Computed values

r2SCAN meta-GGA run on Sn2VO4 (space group P42/mbc) finished: computed bandgap energy = 0.65 eV
r2SCAN meta-GGA run on K3TlP2 (space group Ibam) finished: computed bandgap energy = 0.93 eV
HSE06 hybrid DFT run on Cs2FeVSe4 (space group P4222) finished: computed bandgap energy = 1.74 eV
HSE06 hybrid DFT run on Cs4CuGaTe4 (space group P-42m) finished: computed bandgap energy = 2.14 eV